DFT results

formula	space group	system	theory	result	measured
Al₂Ru	I4/mmm	P = 8 GPa	PBE	unit-cell parameter a 3.106 Å; lattice constant c 8.343 Å; density 6.399 g cm⁻³; average nearest-neighbour interatomic distance 2.571 Å; shortest Al–neighbor distance in the first coordination shell 2.571 Å; maximum distance from Al to its first-shell neighbors 3.106 Å	Al2Ru (Fddd) at ambient pressure: density = 6.206 g/cm³ (X-ray)
Ag4In	P-6m2	+3.6% biaxial strain in the (0001) plane	SevenNet-l3i5 (machine-learned potential)	volume 19.9 Å³/atom	-